Compound  Space group  System  Method  Remark  Result
B1 magnesia  -  H_i–H_i center, charge 0, C3v symmetry, local vibrational mode: the 3rd highest of 4, mainly a rattling of the whole H2 molecule, 2-fold degenerate  r2SCAN  the structure may be metastable in r2SCAN; the structure changed as it relaxed  vibrational frequency in the harmonic approximation 1147 cm-1; harmonic frequency calculated in the 78-atom host supercell with one k-point 1155 cm-1; harmonic frequency with both H atoms of the defect replaced by D 851 cm-1
c-silicon  -  Ge_Si–C_i center, charge -1, Cs symmetry, local vibrational mode: the 2nd highest of 2  RPBE at r2SCAN's lattice  -  harmonic frequency calculated in the 64-atom host supercell with one k-point 825 cm-1
(-111) facet of monoclinic HfO2 hydroxylated to 2.3 terminal and 2.3 bridging OH sites per nm²  -  band of the skeletal bend at Hf bonded to five O (mixed with the Hf-O stretch of O bonded to C and two Hf; the lower in wavenumber of 2 such; 2 modes per cell) at the reacting site after the step O-H* + Hf(OMe)4 → O-Hf(OMe)3* + MeOH, cell covering 1.3 square nanometres  r2SCAN+rVV10  such values missed their lab check in r2SCAN+rVV10; the product may have lower forms; less sure, as it couples to atoms that were held  intensity-weighted centroid of the harmonic frequencies 342 cm-1; ω_harm (D in place of H) 328 cm-1
α-cristobalite SiO2(101) with 4.9 single silanols per nm²  -  band of the Hf-O stretch of O bonded to Hf and Si (mixed with the O-Si stretch of SiH3 bonded to O; one mode per cell) at the reacting site after the step Hf-O-H* + SiH3(NiPr2) → Hf-O-SiH3* + HNiPr2 (earlier: HfCl4 binds at O-H and loses Cl as HCl, then H2O replaces the grafted group's Cl with OH, releasing HCl (three times)), 1.6 nm² cell  r2SCAN+rVV10  such values missed their lab check in r2SCAN+rVV10; the product may have lower forms; less sure, as it couples to atoms that were held  vibrational frequency in the harmonic approximation 391 cm-1; ω_harm (D in place of H) 372 cm-1
β-Si3N4(0001) with 6.0 NH2/nm² and 6.0 NH/nm²  -  band of the symmetric N-H stretch of weakly hydrogen-bonded NH2 bonded to Si (2 modes per cell) at the reacting site after the step Mo(CO)6 → Mo(CO)5* + CO, cell covering 1.5 square nanometres  PBEsol  such values missed their lab check in r2SCAN+rVV10; the product may have lower forms  intensity-weighted centroid of the harmonic frequencies 3392 cm-1
hydroxylated α-Al2O3(0001), with 15.3 bridging OH per nm²  -  band of the O-H stretch of OH bonded to two Al and Hf (one mode per cell) at the reacting site after the step O-H* + Hf(OMe)4 → O-Hf(OMe)3* + MeOH, 1.4 nm² cell  rev-vdW-DF2  such values missed their lab check in r2SCAN+rVV10; the product may have lower forms  vibrational frequency in the harmonic approximation 3583 cm-1
gaseous RhHCl⁺  -  triplet, rearranged, cation of: chlorohydridorhodium  ωB97X-D3(BJ)  -  harmonic frequency 1 of 3 (lowest to highest) 216 cm-1; harmonic frequency 2 of 3 (lowest to highest) 542 cm-1; harmonic frequency 3 of 3 (lowest to highest) 2935 cm-1
gaseous CoOF2  -  name: difluorooxocobalt  ωB97X-D3(BJ)  -  harmonic frequency 1 of 6 (lowest to highest) 181 cm-1; harmonic frequency 2 of 6 (lowest to highest) 206 cm-1; harmonic frequency 3 of 6 (lowest to highest) 240 cm-1; harmonic frequency 4 of 6 (lowest to highest) 650 cm-1; harmonic frequency 5 of 6 (lowest to highest) 785 cm-1; harmonic frequency 6 of 6 (lowest to highest) 1004 cm-1
wurtzite AlN  P63mc  interstitial H next to interstitial N, charge -2, Cs symmetry, local vibrational mode: the 2nd highest of 4  RPBE at r2SCAN's lattice  -  harmonic frequency calculated in the 72-atom host supercell with one k-point 1338 cm-1
cubic gallium(III) arsenide  -  point defect B_Ga, charge 0, Td symmetry, local vibrational mode: the only one, 3-fold degenerate  HSE06 at r2SCAN's lattice  -  harmonic frequency calculated in the 64-atom host supercell with one k-point 524 cm-1
a-Si2N2O with 1.7 NH2, 3.4 OH and 3.4 NH surface sites per nm²  -  band of the bend of OH bonded to Si (mixed with the antisymmetric Si-N stretch of NH bonded to two Si; the 2nd highest in wavenumber of 3 such; one mode per cell), cell covering 1.2 square nanometres  r2SCAN+rVV10  such values missed their lab check in r2SCAN+rVV10; one small patch, and a learned potential made the glass  vibrational frequency in the harmonic approximation 918 cm-1